When strontium aluminum silicide (SrAl2Si2) (space group P-3m1) is calculated with r2SCAN, the E_form is -0.36 eV/atom.